Compound; Space group; System; Functional; Remark; Density of states within about 0.2 eV of the Fermi level [states/eV per atom]
Ag2Pd3Pt; P2_1/m, #11; (100) surface plane, 7.9 Å thick film; PBEsol; -; 1.141
WCrB; Immm; (100) surface, 7.6 Å film; HISS; -; 0.328
AlHfNiPd; P-3m1, #164; (11-20) surface plane, 10.4 Å thick film; PBEsol; -; 0.650
CN4Zr5; Immm, #71; (010) surface plane, 6.9 Å thick film; r2SCAN; doubtful; 0.236